DFT results

When CaFe6As4 (P-6m2) is calculated with DFT-r2SCAN (remark: metallic, and in good metals electrons carry most of the heat), the ratio of bulk to shear moduli (K/G) is 1.48, the P-wave velocity VP is 4.81 km/s, the S-wave velocity VS is 2.87 km/s, the average speed of sound is 3.18 km/s, the Debye temperature (ΘD) is 382 K and the theoretical minimum κL is 0.96 W/mK.

We ran DFT-r2SCAN on Li2PdH5 (Cmcm) and found that its interband ε2 at 3 eV is 0.44 and its interband ε2 at 5 eV is 6.0.